DFT results

We ran r2SCAN meta-GGA on Hf2ZrPt3Al3 in Amm2 (remark: doubtful: the cell and its end members may not have kept one structure) and found that its energy of mixing from HfPtAl and ZrPtAl in the P-62m structure is -4.193 meV/atom.